{"compound": "[LaCl2(OH)(H2O)4]⁰(aq)", "system": "distorted pentagonal bipyramidal, singlet", "method": "ωB97M-V/SMD//B3LYP-D4 with no outer waters", "IAO-derived charge on the lanthanum atom [e]": 1.45, "average IAO charge per Cl ligand [e]": -0.68, "mean q_IAO per H₂O ligand [e]": 0.12, "hydroxide ligand IAO charge [e]": -0.57, "highest IAO charge on any H atom [e]": 0.426}